r2SCAN gives monoclinic Bi$_{2}$MgO$_{4}$ (#12) a calculated band gap of 2.57 eV. mBEEF gives RuRh4 (I4/m) (remark: doubtful: it includes the strain energy of another functional's geometry) an energy of formation of 0.02 eV per atom. HSE06 gives Ca substituting for Mg (next to 4 Mg and 12 Ni) in Mg3YNi8 (R3m) (1 in 12) a density of states within about 0.4 eV of the Fermi level of 0.568 states/eV per atom. MS-PBEl predicts that a Pt$_{\mathrm{Ni}}$ center in cubic AuNiNb$_{6}$ (#200) (1 in 4) has a density of states within about 0.4 eV of the Fermi level of 1.126 states/eV per atom. LDA predicts that a 2D form of monoclinic HfIn$_{2}$Se$_{3}$ (#11) (1 layer) has an ionization potential of 4.36 eV. SG4 gives an As$_{\mathrm{Ga}}^{0}$ center (site 3 of 3) in orthorhombic Al$_{2}$Ga$_{5}$As$_{7}$ (#44) (28-atom cell, from the pure elements) a defect formation energy of 1.91 eV. MACE-MPA-0 (machine-learned potential) gives the (110) surface of TiW2CrN2 (P4mm) (8.4 Å film) a surface energy of 1.86 J/m². r2SCAN+D3(BJ)-ATM predicts that a 2D form of trigonal AlPSiS (#156) (2 layers) has a cleavage energy of 0.26 J/m². HSE06 gives Au substituting for Ga in rock-salt GaTe (Fm-3m) (1 in 16) (remark: doubtful) a substitution energy of 0.26 eV. r2SCAN predicts that a Se$_{\mathrm{P}}$ center in monoclinic InNaK$_{2}$P$_{2}$ (#15) (1 in 8) (remark: doubtful: the moment doesn't fit the electron count, so bands are partly filled on this k-mesh) has a net spin moment of the cell of 0.556 μB and a largest spin moment on one atom of 0.061 μB. r2SCAN gives a v$_{\mathrm{Pd}}^{0}$ center (next to 8 Pd and 4 Zn) in orthorhombic Zn$_{2}$Pd$_{8}$As (#71) (33-atom cell) a density of states within about 0.4 eV of the Fermi level of 0.394 states/eV per atom. r2SCAN+SOC gives a Ga$_{\mathrm{In}}$ center (site 1 of 2) in trigonal In$_{3}$Sr$_{9}$O$_{2}$ (#147) (1 in 9) a substitution energy of 0.58 eV. r2SCAN+rVV10 predicts that tetragonal Ru$_{2}$VSi (#123) (remark: doubtful) has a density of states within about 0.4 eV of the Fermi level of 0.627 states/eV per atom and a spin polarisation near the Fermi level of 82.43 %. PBEsol predicts that a v$_{\mathrm{N}}^{0}$ center in rhombohedral ZnLi$_{4}$N$_{2}$ (#166) (28-atom cell, from the pure elements) has a defect formation energy of 2.12 eV. r2SCAN predicts that a v$_{\mathrm{Sr}}^{0}$ center in cubic In$_{5}$Sr (#216) (24-atom cell) has a mean outward shift of the defect site's first shell of neighbours of -0.168 Å and a largest shift of a host atom of 0.620 Å. r2SCAN+rVV10 gives a neutral Mo vacancy (site 3 of 3) in TiMo3Se2Te6 (P3m1) (36-atom cell) a mean outward shift of the defect site's first shell of neighbours of -0.068 Å and a largest shift of a host atom of 0.084 Å. PBEsol+DMFT predicts that neutral vanadium on the P site (9-fold site) in hexagonal V$_{6}$HfP$_{4}$ (#187) (33-atom cell) has a largest lasting moment of a d shell in the paramagnet of 0.401 μB and a largest instantaneous moment of a d shell of 1.892 μB. r2SCAN+SOC predicts that a neutral Sn vacancy in Zr2Sn (I4/mcm) (24-atom cell) has a density of states within about 0.4 eV of the Fermi level of 0.641 states/eV per atom. r2SCAN gives the (10$\bar{1}$0) hexagonal Ni$_{5}$Mo surface (#189) (7.5 Å film) a work function of 4.81 eV. BEEF-vdW gives Pt-site vanadium in A15 PtTi$_{3}$ (1 in 8) a density of states within about 0.4 eV of the Fermi level of 1.362 states/eV per atom. PBEsol predicts that the (010) orthorhombic CaBa$_{2}$S$_{3}$ surface (#71) (12.3 Å film) has a surface energy of 0.34 J/m². r2SCAN gives the (11$\bar{2}$0) rhombohedral GaPd$_{2}$La surface (#166) (13.1 Å film) a calculated band gap of 0.00 eV. PBEsol predicts that tetragonal AgPd$_{2}$W (#123) has an elastic constant C33 of 259.7 GPa, an elastic constant C44 of 96.92 GPa and a Poisson's ratio (Hill average) of 0.319. PBEsol gives a N$_{\mathrm{O}}$ center in cubic W$_{4}$BaO$_{12}$ (#229) (1 in 24) a density of states within about 0.4 eV of the Fermi level of 0.137 states/eV per atom. SevenNet-0 (machine-learned potential) predicts that the (100) tetragonal BiUTe surface (#129) (10.9 Å film) has a surface energy of 0.40 J/m². HSE12s gives the (110) tetragonal Cs$_{5}$HF$_{4}$ surface (#87) (6.7 Å film) a calculated smallest direct gap of 3.793 eV. r2SCAN predicts that the (001) tetragonal SnPt$_{8}$ surface (#139) (5.9 Å film) has a surface energy of 1.82 J/m². PBEsol predicts that the (100) tetragonal TiScP surface (#129) (13.0 Å film) has a density of states within about 0.2 eV of the Fermi level of 1.096 states/eV per atom. HSE06 predicts that the (010) double perovskite NbInSr$_{2}$O$_{6}$ surface (#14) (8.6 Å film) has a surface energy of 1.15 J/m². r2SCAN+SOC gives rhombohedral WB$_{2}$ (tungsten diboride) (#166) a density of states within about 0.2 eV of the Fermi level of 0.290 states/eV per atom. r2SCAN+SOC predicts that a v$_{\mathrm{Ga}}^{0}$ center in triclinic Ga$_{2}$Au$_{8}$Mg (#2) (33-atom cell, from the pure elements) (remark: doubtful: it includes the strain energy of another functional's geometry) has a defect formation energy of 0.55 eV. HSE06 gives the (110) surface of Y2CoAl (P4/mmm) (7.2 Å film) a work function of 3.73 eV.